With a tunnelling model on HSE06 with spin–orbit coupling, we obtain for sample 2 of the Si0.5Ge0.5/amorphous Ti0.62(Si,Ge)0.38 junction with Si replaced by P at site 3 of plane 2 (neighbour shell of 1 Ti, 2 Ge and 2 Si) a decimal logarithm of the specific contact resistivity in ohm cm² of -8.96.
With a tunnelling model on HSE06 with spin–orbit coupling, we obtain for Sb substituting for Si in plane 3 (site 4, 4 Si neighbors) at the a-Ti0.50Si0.50/Si interface, sample 14 a decimal logarithm of the specific contact resistivity in ohm cm² of -9.22.
Calculations on B for Si in the film (site 2, with 4 Ti and 4 Si as neighbours) at a contact of amorphous Ti0.50Si0.50 on Si, sample 3 with a tunnelling model on HSE06 with spin–orbit coupling yield a decimal logarithm of the specific contact resistivity in ohm cm² of -7.95.
Calculations on P_Si in the film at the a-Ti0.50Si0.50/Si interface (wide sample 5, site 19, coordination: 7 Ti, 2 Si) with a tunnelling model on HSE06 with spin–orbit coupling yield a decimal logarithm of the specific contact resistivity in ohm cm² of -8.98.